Li<sub>2</sub>SrGeS<sub>4</sub> (I-42m, No. 121) by rev-vdW-DF2 => density 3.02 g cm⁻³, energy relative to competing phases -41 meV/atom; vs experiment: density 3.027 g/cm³ (tetragonal, calculated from X-ray cell)
NaInBr<sub>3</sub> (sodium indium bromide) (R-3, No. 148) by optB86b-vdW => density 4.00 g cm⁻³, energy relative to competing phases 79 meV/atom
thoreaulite (SnTa<sub>2</sub>O<sub>6</sub>), gap: G0W0, wavelength: 589, thickness: 500 by r2SCAN+rVV10 with independent particles and G0W0's gap => polarization anisotropy of the absorption onset 0.24 eV, absorption coefficient at 589 nm 0.00 per μm, ε<sub>∞</sub> (IPA) 5.01, V-number 22.7
C14 Laves phase KAu<sub>2</sub> by r2SCAN => theoretical bandgap energy 0.00 eV